Simulation summary

crystal, space group, case, functional, remark, result
YAuSn, P63mc, r2SCAN structure, LAK, -, mean Fermi velocity 5.64 ×10⁵ m/s
clean Ru(0001) surface, -, "(cyclopentadienyl)tris(dimethylamido)hafnium adsorbed on a full inhibitor layer of trimethoxy(propyl)silane (bound by Si(nPr)(OMe)3 → SiC6H15O3* + ½ H2; 1.9 per nm²), less one molecule per cell,, 1.57 nm² cell", r2SCAN+rVV10, -, shortest distance from the molecule's C to the surface's Ru 2.17 Å; height of the precursor's Hf above the undisturbed layer's top heavy atom -1.0 Å; net Bader charge of the adsorbed molecule -0.41 e
aqueous Si–Si hydrolysis of the silicon model cluster SiH(OH)2–SiH3, -, "3 further explicit waters, in pure water, direct path with no adduct", ωB97M-V/SMD//B3LYP-D4, "this method missed its lab check; in ωB97M-V/SMD it lies below a neighboring minimum, so is no barrier from that side", "Gibbs energy of the second transition state relative to the separated reactants (2 H transfers, 25 °C) 64.5 kJ/mol"
clean Mo(110) surface, -, "Cl atom (bonded to 3 Mo of the surface; one of 2 alike) of the adsorbed product of the step MoCl4* → MoCl3* + Cl* (earlier: MoCl5 dissociates at its bond to Cl), coverage 0.89 per nm²", r2SCAN on r2SCAN+rVV10 geometries, the product may have lower forms, "Bader charge of Cl (ground state) -0.62 e; Bader charge of Cl (with the core hole, counting its charge) -0.10 e; adsorbate's gain of Bader electrons with the core hole (which overstates the charge transfer) 0.57; range of the initial-state Cl 2p3/2 shifts over the like atoms (highest less lowest) 0.06 eV"
fluorinated m-HfO2(-111) with 18.3 F/nm², -, "ligand transfer F* + AlCl(CH3)2 → CH3* + AlFCl(CH3), which hands CH3 to a top Hf atom (originally bonded to 5 F and 3 O; already with 1 CH3 in place of as many F), 1.31 nm² cell", r2SCAN+rVV10, "not checked against measurements; the starting surface has a lower form; the surface is metastable, as it has a lower form", "adsorption energy before reaction (negative if bound) -1.52 eV; reaction energy (from the separated reactants to the separated products, in the surface's lowest form found) 0.82 eV"
H-elimination step cyclo[CH2CH2CH2CH2CH2CH2CH2CH]* → cyclo[CH2CH2CH2CH2CH2CH2CHCH]* + H* on an Rh(211) slab, -, -, r2SCAN+rVV10//rev-vdW-DF2, the same calculation in rev-vdW-DF2 missed its lab check; the slab's lower magnetic state isn't used; the top lies below the separated reactants or products, activation barrier from the adsorbed reactant -0.01 eV
alpha-quartz silica, P3_221, "Y at the Si position, charge +1, spin 1, about C1 symmetry, nucleus: O with 1 Si at 1.66 Å, with the most spin", DD-PBE0 on HSE06 geometries, "a lower, rearranged state exists", isotropic ¹⁷O hyperfine coupling a -31.0 MHz; axial ¹⁷O hyperfine coupling b (A∥ = a + 2b) -68.2 MHz; quadrupole coupling eQVzz/h of ¹⁷O -15.6 MHz; net spin on the atom (in its Voronoi cell) 0.952 electrons
"Nb substituting for Si in a stack of amorphous SiO2 sandwiched between Mo(110) electrodes, with 1.8 nm⁻² of excess O", -, "2.6 Å from the electrode's outer plane at interface 1, at a site bonded to 4 O, 8.9×10¹³ per cm²", DFT-PBEsol, one site in one model; includes a wider rearrangement of the stack; not checked against measurements, formation energy at the electrode's Fermi level (against bcc Nb and Si) 0.25 eV